First-principles data

formula  symmetry  case  functional  remark  result  lab value
CuAl2-type AgIn2  -  -  PBEsol+SOC  -  N(E) within ~0.4 eV of E_F 0.387 states/eV per atom  -
Br2 Cl4 Hf1 Tl2  C2/m  -  r2SCAN  -  cell volume per atom 29.8 A^3/atom  -
Ir1 Nb1 Ti1 V1  F-43m  -  HSE06  -  N(E) within ~0.2 eV of E_F 0.583 states/eV per atom; average electron speed at the Fermi level 4.907 10⁵ m/s  -
Ag1 Cu1 Ti2 Zr2  P4mm  -  PET-OMat-S (machine-learned potential)  -  cell volume per atom 18.4 A^3/atom  -
Mo1 S2 Se2 Ti1  P3m1  neutral Ti-site vacancy, 24 atoms per supercell, pure elements as reference  LDA  doubtful: it includes the strain energy of another functional's geometry  formation energy 4.63 eV  -
Sb2 Se5  C2/m  -  evGW@r2SCAN  -  computed energy band gap 1.42 eV  -
F6 Mn2 Sr1  P-31m  (10-11) slab, 3.5 Å thick film  PBEsol+DMFT  -  largest paramagnetic-state d-shell local moment at long times 4.912 μ_B; max. instantaneous d moment 4.921 μ_B  -
Ga1 In1 P2  P-4m2  neutral antisite P on the In sublattice (site 1 of 2), 32 atoms per supercell, pure elements as reference  AM05  doubtful: it includes the strain energy of another functional's geometry  formation energy 2.04 eV  -
Co7 Ni5 Pd4  Pmm2  -  HSE06  doubtful: the cell isn't fully relaxed  N(E) within ~0.4 eV of E_F 0.325 states/eV per atom; spin polarization near E_F -31.16 %; largest atomic spin magnetic moment 2.412 μ_B  -
Pt2 Rh5  I4/mmm  (100) slab, 6.7 Å thick film  BLYP  -  WF 4.22 eV  -
B1 Se1  -  Ga substitutional on B in a sheet, 1 out of 32  PBEsol  -  ionization potential (IP) 5.66 eV  -
Cu2 Hg1 S2 Se2 Sn1  P1  -  r2SCAN  -  ΔH_f -0.35 eV/atom  -
Au1 Ga1  Pnma  -  r2SCAN+SOC  -  N(E) within ~0.4 eV of E_F 0.255 states/eV per atom  -
Cu1 Ir1 S2  -  (11-20)-oriented slab, slab thickness of about 14 Å, indexed in the ordered cell, Ir atoms nearest the surface replaced with Rh  HSE12  -  computed minimum direct band gap 1.422 eV  -
Al3 Ni2 Ru3 Ti2  P4mm  (110) slab, 6.4 Å thick film  HSE06  -  WF 4.72 eV  -
Zn2GaPN4  I-4  (100) surface, 4.5 Å film  HSE06  doubtful: it includes the strain energy of another functional's geometry  surface formation energy 2.44 J/m^2  -
Al5 Ni1  I4/mcm  neutral Ni-site vacancy, 48-atom simulation cell  r2SCAN  -  N(E) within ~0.4 eV of E_F 0.289 states/eV per atom  -
S1 Se3 W2  Pmm2  As substitutional on Se (site 1 of 3), 1 out of 12  r2SCAN+D3(BJ)  doubtful: the moment doesn't fit the electron count, so bands are partly filled on this k-mesh  total spin magnetic moment of the cell 0.679 μ_B; largest atomic spin magnetic moment 0.093 μ_B  -
Al1 C1 Cr1 Ti1  P-6m2  (11-20) slab, 5.8 Å thick film  r2SCAN  -  N(E) within ~0.2 eV of E_F 0.549 states/eV per atom  -
Zr5Mo  P4/mmm  Ta substituting for Zr (next to 4 Mo and 9 Zr), 1 in 20  HSE03  -  N(E) within ~0.4 eV of E_F 1.229 states/eV per atom  -
As4 Cu4 Ge1 Si3 Zr4  I-42m  -  PET-OMat-S (machine-learned potential)  -  speed of sound (shear waves, polycrystal) 3.223 km/s; elastic-constant Debye temperature T_D 419.7 K  -
Al1 Ga3 P3 Sb1  R3m  (11-20) slab, 6.0 Å thick film  r2SCAN+D4  doubtful: it includes the strain energy of another functional's geometry  surface formation energy 0.90 J/m^2  -
Fe1 Ta4 Zn1  P4/mcc  (101) slab, 3.9 Å thick film  HSE12  -  N(E) within ~0.2 eV of E_F 0.597 states/eV per atom  -
c-TiS2  -  -  r2SCANh  -  computed largest E_g near the Fermi energy 0.282 eV; computed energy gap between occupied and unoccupied states 0.282 eV  TiS2 (1T, P-3m1): band gap = 0.17 eV
Ge1 Ni1 Zr4  I422  (100) slab, 13.0 Å thick film  HSEsol  doubtful: it includes the strain energy of another functional's geometry  surface formation energy 2.24 J/m^2  -
NaGdSe2  R-3m  S substituting for Se, 12.5% S  PBEsol  -  lattice parameter a 4.113 Å; c 20.52 Å; average nearest-neighbor distance at the 6-coordinate dopant site 2.898 Å; change in average atomic volume -1.370 %  -
Ge2 Mg2 Rh3  R-3m  (10-11) slab, 10.9 Å thick film  OFR2  doubtful: it includes the strain energy of another functional's geometry  surface formation energy 1.66 J/m^2  -
I5 Na4 Rb1  C2/m  neutral I-site vacancy (next to 4 Na and 2 Rb), 30 atoms per supercell, pure elements as reference  LDA  doubtful: it includes the strain energy of another functional's geometry  formation energy 4.08 eV  -
Cl5 Co1 La4  C2/m  -  PBEsol  -  minimum optical phonon frequency ω_min at the Γ point (imaginary modes negative) 34.81 cm⁻¹  -
Bi1 Hg1 I3 Zn2  Pm  -  TPSSh  -  computed energy band gap 1.06 eV  -
As4 Cd2 Ge1  Pnma  Mn substitutional on Ge, 1 out of 4  HSE06  doubtful  substitution energy 0.97 eV  -
Nb1 Se8 Ta1 W2  P3m1  Mo substitutional on W (site 2 of 2), 1 out of 8  optPBE-vdW  doubtful: the cells may differ in a second way, such as a distortion that only some of them made, so their differences needn't come from the stated change  N(E) within ~0.4 eV of E_F 0.382 states/eV per atom  -